Computed values

According to HSE06 (partly with r2SCAN force constants) + T-matrix and Boltzmann transport, interstitial P in zinc-blende GaAs (space group F-43m) (charge -1, no free-carrier scattering, 1e20 defects/cm³, 300 K, relaxation-time approximation) (remark: the same calculation in r2SCAN missed its lab check on dopants that give free carriers; the defect's scattering is probably a little low; from a small supercell, whose images affect the defect strongly) has a ν at 50% cumulative κL of 1.5 THz and a phonon MFP Λ at κ_cum/κL = 50% of 82 nm.

According to HSE06 (partly with r2SCAN force constants) + T-matrix and Boltzmann transport, an Y substitutional on Si (Y(Si)) in 3C-SiC (space group F4̄3m) (RTA solution at 300 K, charge-neutral centers with 1 unpaired electron, N_def = 1×10^20 cm^-3) (remark: the same calculation in r2SCAN missed its lab check; leaves out scattering by the defect's spin or reorientation; may not be converged in the phonon mesh; from a small supercell, whose images affect the defect strongly) has a ν at 50% cumulative κL of 2.6 THz and a phonon MFP Λ at κ_cum/κL = 50% of 550 nm.

According to r2SCAN + T-matrix and Boltzmann transport, a P substitutional on Si (P(Si)) in beta-Si₃N₄ (BTE-RTA, T = 300 K, n_def = 1 × 10^20 cm^-3, charge q = -3, P relaxed into a vacancy–P_i-like complex, phonon–electron scattering omitted) (remark: this method missed its lab check on dopants that give free carriers; the defect's scattering is probably a little low; may not be converged in the phonon mesh; this method makes the pure crystal's conductivity far too high) has a ν at 50% cumulative κL of 2.7 THz and a phonon MFP Λ at κ_cum/κL = 50% of 510 nm.

At the r2SCAN + T-matrix and Boltzmann transport level, a B interstitial (Bᵢ) in zinc-blende GaP (charge state +1, free-carrier scattering neglected, defect concentration 1 × 10²⁰ cm⁻³, T = 300 K, RTA) (remark: this method missed its lab check on dopants that give free carriers; the defect's scattering is probably a little low) shows a ν at 50% cumulative κL of 1.2 THz and a phonon MFP Λ at κ_cum/κL = 50% of 440 nm.

According to r2SCAN + T-matrix and Boltzmann transport, Pb on Ga's site in wurtzite GaN (space group P63mc) (charge -1, no free-carrier scattering, 1e20 defects/cm³, 300 K, relaxation-time approximation) (remark: this method missed its lab check on dopants that give free carriers; the defect's scattering is probably a little low) has a ν at 50% cumulative κL of 3.4 THz and a phonon MFP Λ at κ_cum/κL = 50% of 99 nm.

According to HSE06 (partly with r2SCAN force constants) + T-matrix and Boltzmann transport, Se on O's site in β-Ga2O3 (space group C2/m) (threefold (two octahedral Ga neighbors) O site, charge +2, Se relaxed off the site, no free-carrier scattering, 1e20 defects/cm³, 300 K, relaxation-time approximation) (remark: the same calculation in r2SCAN missed its lab check on dopants that give free carriers; the defect's scattering is probably a little low) has a ν at 50% cumulative κL of 1.9 THz and a phonon MFP Λ at κ_cum/κL = 50% of 69 nm.